Within binary-encounter-Bethe (BEB) theory on Hartree-Fock orbitals with an ωB97M-V threshold, gaseous CaF (name: calcium monofluoride) (remark: this method missed its lab check) is found to have a peak electron-impact TICS of 5.25 Å².
gaseous MoCl3 (name: molybdenum trichloride) was studied in binary-encounter-Bethe (BEB) theory on G0W0 levels//ωB97X-D3(BJ) (remark: not checked against measurements), where its peak electron-impact TICS equals 15.2 Å² and its electron energy at the peak of the ionisation cross section equals 69 eV.
Within binary-encounter-Bethe (BEB) theory on Hartree-Fock orbitals with an ωB97M-V threshold, gaseous Al(allyl) (name: (allyl)aluminium) (remark: this method missed its lab check) is found to have a peak electron-impact TICS of 11.2 Å².
gaseous SnMe3(iPr) (name: isopropyltrimethyltin) was studied in binary-encounter-Bethe (BEB) theory on G0W0 levels//ωB97X-D3(BJ) (remark: this method missed its lab check), where its peak electron-impact TICS equals 23.4 Å².